Calculated properties

formula & symmetry & method & remark & energy of mixing from Ag2HPS4 and Cu2HPS4 in the P1 structure [meV/atom] \\
\hline
AgCuHPS$_4$ & P1 & HSE12s & doubtful: it includes the strain energy of another functional's geometry & -1.145 \\